Computed values

When the reaction O-H* + Hf(MeCp)2Me(OMe) → O-Hf(MeCp)2(OMe)* + CH4 (Hf(MeCp)2Me(OMe) = methoxo(methyl)bis(methylcyclopentadienyl)hafnium) at a full inhibitor layer of ethanol (bound by EtOH + OH* → C2H5O* + H2O; 5.9 per nm²) on a-HfO₂ with a surface OH coverage of 6.7 per nm² (slab cell with a surface area of 1.19 nm²) is calculated with optB88-vdW//r²SCAN+rVV10 (remark: not checked against measurements; a surface atom is drawn up, over an unknown barrier; one patch of a glass that a learned potential made), the ΔEr for forming the adsorbed products from the non-interacting reactants is -0.46 eV and the reaction energy between isolated reactants and isolated products is -0.18 eV. We ran optB88-vdW//r²SCAN+rVV10 on the reaction C4H9S* → C4H9* + S* at a full inhibitor layer of butanethiol (bound by BuSH → C4H9S* + ½ H2; 5.9 per nm²) on clean Cu(100) (slab cell with a surface area of 1.01 nm²) (remark: r2SCAN+rVV10 missed its lab check on layers' densities and losses; the products may lie far above their lowest places) and found that its energy of reaction to the adsorbed products is 0.50 eV. We ran r²SCAN+rVV10 on the reaction O-H* + Ru(EtCp)2 → O-Ru(EtCp)* + EtCpH (Ru(EtCp)2 = bis(ethylcyclopentadienyl)ruthenium) at a full inhibitor layer of (dimethylamino)dimethyl(octyl)silane (bound by SiMe2(nOct)(NMe2) + H* → SiC10H23* + C2H7N; 2.8 per nm²), less one molecule per cell, on a-SiO₂ with a surface OH coverage of 4.1 per nm² (slab cell with a surface area of 1.45 nm²) (remark: not checked against measurements; one patch of a glass that a learned potential made; the reference layer relaxed to a lower form; the slab has a lower form) and found that its ΔEr for forming the adsorbed products from the non-interacting reactants is 0.86 eV. We ran RPBE//r²SCAN+rVV10 on the reaction CoCp2 → Co(C5H5)* + C5H5* (CoCp2 = bis(cyclopentadienyl)cobalt) on clean TiN(100) surface (slab cell with a surface area of 1.16 nm²) (remark: not checked against measurements; a structure isn't fully relaxed; its electronic state is in doubt) and found that its reaction energy from the separated reactants to the adsorbed products, with the surface annealed is -0.75 eV.